First-principles data

glassy SiBOxNy (Si:B = 88:12, O:N = 16:84) by r2SCAN meta-GGA (remark: a learned potential made the glass) → εs 7.566
glassy HfLaAlOxNy (Hf:La:Al = 43:38:19, O:N = 74:26) by r2SCAN meta-GGA (remark: a learned potential made the glass) → εs 21.025
glassy Y0.48Zr0.3Al0.22O1.65 by r2SCAN meta-GGA (remark: a learned potential made the glass) → εs 17.921
amorphous Si84B10La6 oxynitride with 67% N by r2SCAN meta-GGA (remark: a learned potential made the glass) → εs 8.026
glassy Sn0.6Mg0.29Zn0.11O1.6 by r2SCAN meta-GGA (remark: a learned potential made the glass) → εs 13.499
glassy Si0.67Ca0.33O1.67 by r2SCAN meta-GGA (remark: a learned potential made the glass) → εs 6.726
glassy Si-H (28 at.% H, balance Si, density 2.238 g/cm³) by r2SCAN meta-GGA (remark: a learned potential made the glass) → εs 14.243
amorphous Si68Zr17Al15 oxide by r2SCAN meta-GGA (remark: a learned potential made the glass) → εs 5.813
glassy SiAlOxNy (Si:Al = 52:48, O:N = 65:35) by r2SCAN meta-GGA (remark: a learned potential made the glass) → εs 7.399
glassy Nb0.61La0.39O2.11 by r2SCAN meta-GGA (remark: a learned potential made the glass) → εs 20.365
amorphous Si67B21Zr12 oxynitride with 9% N by r2SCAN meta-GGA (remark: a learned potential made the glass) → εs 4.902
amorphous Hf51Al30La19 oxide by r2SCAN meta-GGA (remark: a learned potential made the glass) → εs 17.373
glassy Hf0.4Zr0.36Al0.24O1.88 by r2SCAN meta-GGA (remark: a learned potential made the glass) → εs 19.605
amorphous Si42La34Al24 oxide by r2SCAN meta-GGA (remark: a learned potential made the glass) → εs 11.312
glassy SiBOxNy (Si:B = 95:5, O:N = 42:58) by r2SCAN meta-GGA (remark: a learned potential made the glass) → εs 6.339
glassy Ge0.35Sb0.07Se0.58 by r2SCAN meta-GGA (remark: a learned potential made the glass) → εs 16.508
amorphous Hf66Al20La14 oxide by r2SCAN meta-GGA (remark: a learned potential made the glass) → εs 19.574
amorphous Sn80Zn20 oxide by r2SCAN meta-GGA (remark: a learned potential made the glass) → εs 14.444
amorphous Ta92Ti8 oxide by r2SCAN meta-GGA (remark: a learned potential made the glass) → εs 18.714
glassy Zn0.7Mg0.25In0.05O1.025 by r2SCAN meta-GGA (remark: a learned potential made the glass) → εs 11.479
glassy SiAlOxNy (Si:Al = 51:49, O:N = 88:12) by r2SCAN meta-GGA (remark: a learned potential made the glass) → εs 6.480
glassy Zr0.53La0.24Hf0.23O1.88 by r2SCAN meta-GGA (remark: a learned potential made the glass) → εs 23.322
amorphous 85.1SiO2-12.3ZrO2-2.6La2O3 (mol%) by r2SCAN meta-GGA (remark: a learned potential made the glass) → εs 6.108
glassy AlSiOxNy (Al:Si = 65:35, O:N = 75:25) by r2SCAN meta-GGA (remark: a learned potential made the glass) → εs 7.922
glassy Ge0.18Sb0.45Se0.06S0.31 by r2SCAN meta-GGA (remark: a learned potential made the glass) → εs 26.104
amorphous Si66B34 oxynitride with 5% N by r2SCAN meta-GGA (remark: a learned potential made the glass) → εs 3.761
amorphous Si51Al37B12 oxynitride with 20% N by r2SCAN meta-GGA (remark: a learned potential made the glass) → εs 6.250
amorphous Ti50La28Ge13Ta9 oxide by r2SCAN meta-GGA (remark: a learned potential made the glass) → εs 22.272
glassy Zr0.74Hf0.2Si0.06O2 by r2SCAN meta-GGA (remark: a learned potential made the glass) → εs 21.119
glassy Ge0.39Sb0.23Te0.28Se0.1 by r2SCAN meta-GGA (remark: a learned potential made the glass) → εs 34.208
glassy SiAlOxNy (Si:Al = 73:27, O:N = 57:43) by r2SCAN meta-GGA (remark: a learned potential made the glass) → εs 6.973
glassy Al0.59Li0.34Si0.07O1.195 by r2SCAN meta-GGA (remark: a learned potential made the glass) → εs 7.587